DFT results

We ran HSE06 on aluminium phosphide(001) surface (P42/mnm, No. 136) (15.6 Å thin film) and found that its mean distance to the nearest neighbour is 2.332 Å, its distance between the film's outermost nuclei is 13.93 Å and its shortest distance between two atoms is 2.302 Å. When a (100)-oriented film of BiRh2La2 (ca. 8 Å thick, in the ordered crystal's own setting, outermost La sites occupied by Nd) is calculated with PBEsol, the mean distance to the nearest neighbour is 2.692 Å, the height between the outermost atoms is 6.166 Å and the distance from a replaced site to the nearest atom of the rest of the film is 2.643 Å. We ran r2SCAN on NiSc2As(010) surface (Amm2, No. 38) (5.5 Å thin film) and found that its mean distance to the nearest neighbour is 2.550 Å, its distance between the film's outermost nuclei is 3.950 Å and its shortest distance between two atoms is 2.445 Å. When manganese(II) selenide(11-20) surface (P63/mmc, No. 194) (3.8 Å thin film) is calculated with PBEsol (remark: not the ground state), the mean distance to the nearest neighbour is 2.493 Å, the distance between the film's outermost nuclei is 2.502 Å and the shortest distance between two atoms is 2.493 Å. We ran r2SCAN on Y2Mg4Ca3(0001) surface (P-3m1, No. 164) (10.2 Å thin film) and found that its mean distance to the nearest neighbour is 3.296 Å, its distance between the film's outermost nuclei is 8.905 Å and its shortest distance between two atoms is 3.257 Å. We ran r2SCAN on Sn2Ni(010) surface (Pnma, No. 62) (4.0 Å thin film) and found that its mean distance to the nearest neighbour is 2.504 Å, its distance between the film's outermost nuclei is 2.335 Å and its shortest distance between two atoms is 2.422 Å. When RbFrO4(010) surface (C2/m, No. 12) (8.5 Å thin film) is calculated with r2SCAN, the mean distance to the nearest neighbour is 1.852 Å, the distance between the film's outermost nuclei is 6.475 Å and the shortest distance between two atoms is 1.304 Å. We ran PBEsol on Fe4NbHf5(101) surface (P4/mmm, No. 123) (6.1 Å thin film) and found that its mean distance to the nearest neighbour is 2.455 Å, its distance between the film's outermost nuclei is 5.658 Å and its shortest distance between two atoms is 2.239 Å. We ran r2SCAN on Mo3Zr2Si4(010) surface (P21/c, No. 14) (10.1 Å thin film) and found that its mean distance to the nearest neighbour is 2.529 Å, its distance between the film's outermost nuclei is 8.726 Å and its shortest distance between two atoms is 2.373 Å. We ran PBEsol on a (001)-oriented film of calcium iridate (thickness of about 10 Å, with substitution of the outermost O by Se) and found that its mean distance to the nearest neighbour is 2.063 Å, its height between the outermost atoms is 11.87 Å and its distance from a replaced site to the nearest atom of the rest of the film is 2.279 Å. When Hg2CdS3(100) surface (Imm2, No. 44) (4.1 Å thin film) is calculated with HSE06, the mean distance to the nearest neighbour is 2.461 Å, the distance between the film's outermost nuclei is 2.429 Å and the shortest distance between two atoms is 2.460 Å. We ran PBEsol on a (001)-oriented film of Rh3Zr2Hf (ca. 15 Å thick, in the ordered crystal's own setting, outermost Rh sites occupied by Ni) and found that its mean distance to the nearest neighbour is 2.660 Å, its height between the outermost atoms is 12.21 Å and its distance from a replaced site to the nearest atom of the rest of the film is 2.576 Å. We ran r2SCAN+D3(BJ) on a sheet of IrSnSe4 (C2/m) (4 layers) and found that its mean distance to the nearest neighbour is 2.514 Å, its height between the outermost atoms is 19.85 Å and its mean spacing of the layers is 5.629 Å. When In3RhCa2(10-10) surface (P63/mmc, No. 194) (5.1 Å thin film) is calculated with r2SCAN, the mean distance to the nearest neighbour is 2.979 Å, the distance between the film's outermost nuclei is 3.804 Å and the shortest distance between two atoms is 2.802 Å. We ran PBEsol on NbVO4(100) surface (Cmm2, No. 35) (13.1 Å thin film) and found that its mean distance to the nearest neighbour is 1.897 Å, its distance between the film's outermost nuclei is 12.50 Å and its shortest distance between two atoms is 1.772 Å. We ran HSE06 on CrBO4(100) surface (I-4, No. 82) (4.6 Å thin film) and found that its mean distance to the nearest neighbour is 1.491 Å, its distance between the film's outermost nuclei is 2.254 Å and its shortest distance between two atoms is 1.422 Å. When IrRu(001) surface (Pmma, No. 51) (4.7 Å thin film) is calculated with r2SCAN, the mean distance to the nearest neighbour is 2.616 Å, the distance between the film's outermost nuclei is 2.812 Å and the shortest distance between two atoms is 2.616 Å. When the (10-10) surface of Hf2NiAsP (P63/mmc) (6.5 Å film) is calculated with r2SCAN, the mean distance to the nearest neighbour is 2.404 Å, the distance between the film's outermost nuclei is 5.021 Å and the shortest distance between two atoms is 2.062 Å. When a two-dimensional structure of ScLuS2Br2 (Pmm2, No. 25) (1L) is calculated with r2SCAN+D3(BJ), the mean distance to the nearest neighbour is 2.633 Å, the height between the outermost atoms is 5.962 Å, the lattice constant a is 3.834 Å and the lattice constant b is 5.162 Å. When BiSrBS4(110) surface (C2/m, No. 12) (11.2 Å thin film) is calculated with r2SCAN, the mean distance to the nearest neighbour is 2.179 Å, the distance between the film's outermost nuclei is 10.23 Å and the shortest distance between two atoms is 1.754 Å. We ran PBEsol on a (11-20)-oriented film of Bi2AuAs (ca. 10 Å thick, in the ordered crystal's own setting, outermost Au sites occupied by Cu) and found that its mean distance to the nearest neighbour is 2.786 Å, its height between the outermost atoms is 8.328 Å and its distance from a replaced site to the nearest atom of the rest of the film is 2.718 Å. When NiCo2Fe2(100) surface (I4mm, No. 107) (7.4 Å thin film) is calculated with PBEsol, the mean distance to the nearest neighbour is 2.372 Å, the distance between the film's outermost nuclei is 5.998 Å and the shortest distance between two atoms is 2.291 Å. We ran r2SCAN on Ni2ScGe2(100) surface (I4/mmm, No. 139) (5.8 Å thin film) and found that its mean distance to the nearest neighbour is 2.387 Å, its distance between the film's outermost nuclei is 4.342 Å and its shortest distance between two atoms is 2.233 Å. We ran HSE06 on CdMgSSe(010) surface (Cm, No. 8) (8.3 Å thin film) and found that its mean distance to the nearest neighbour is 2.465 Å, its distance between the film's outermost nuclei is 6.861 Å and its shortest distance between two atoms is 2.360 Å. We ran r2SCAN on Zn2Sr(11-20) surface (P63/mmc, No. 194) (8.7 Å thin film) and found that its mean distance to the nearest neighbour is 2.763 Å, its distance between the film's outermost nuclei is 7.689 Å and its shortest distance between two atoms is 2.482 Å. When InZrSb2(010) surface (Amm2, No. 38) (4.0 Å thin film) is calculated with r2SCAN, the mean distance to the nearest neighbour is 2.887 Å, the distance between the film's outermost nuclei is 3.442 Å and the shortest distance between two atoms is 2.852 Å. We ran HSE06 on caesium tetrafluoroborate(010) surface (Pnma, No. 62) (8.7 Å thin film) and found that its mean distance to the nearest neighbour is 1.667 Å, its distance between the film's outermost nuclei is 8.068 Å and its shortest distance between two atoms is 1.384 Å. We ran PBEsol on the (010) surface of Sc3Mn2PdGe3 (Amm2) (16.9 Å film) (remark: not the ground state) and found that its mean distance to the nearest neighbour is 2.572 Å, its distance between the film's outermost nuclei is 15.80 Å and its shortest distance between two atoms is 2.446 Å. We ran r2SCAN on the (100) surface of Fe5Ga (C2/m) (10.3 Å film) and found that its mean distance to the nearest neighbour is 2.412 Å, its distance between the film's outermost nuclei is 9.170 Å and its shortest distance between two atoms is 2.293 Å. When Ga2RuMg(010) surface (P21/c, No. 14) (7.4 Å thin film) is calculated with r2SCAN, the mean distance to the nearest neighbour is 2.510 Å, the distance between the film's outermost nuclei is 7.284 Å and the shortest distance between two atoms is 2.398 Å. We ran PBEsol on a (001)-oriented film of niobium metal (thickness of about 14 Å, with substitution of the outermost Nb by Ta) and found that its mean distance to the nearest neighbour is 2.748 Å, its height between the outermost atoms is 11.75 Å and its distance from a replaced site to the nearest atom of the rest of the film is 2.722 Å. When cadmium polonide(110) surface (F-43m, No. 216) (11.8 Å thin film) is calculated with r2SCAN, the mean distance to the nearest neighbour is 2.884 Å, the distance between the film's outermost nuclei is 9.991 Å and the shortest distance between two atoms is 2.863 Å.